DFT results

r2SCAN+U gives H3O16P4W2 (P1) a magnetisation of 0.12 T.
r2SCAN gives Sr3Ru2O7 (Ccce) a magnetisation of 0.30 T and a spin polarisation at Fermi level of -100 %.
r2SCAN gives Sc5Sn6Ti5 (Amm2) a magnetisation of 0.18 T and a spin polarisation at Fermi level of -17 %.
r2SCAN predicts that Au3CoSc4 (P4/mmm) has a magnetisation of 0.059 T and a spin polarisation at Fermi level of 18 %.
r2SCAN+U predicts that Be2CrF8Rb (R-3) has a magnetisation of 0.22 T.
r2SCAN gives LiSrEuTeO6 (Pc) a magnetisation of 0.57 T.
r2SCAN+U predicts that KNiAsF6 (P3) has a magnetisation of 0.17 T.
r2SCAN+U gives CrF2O8P2V (P-1) a magnetisation of 0.21 T.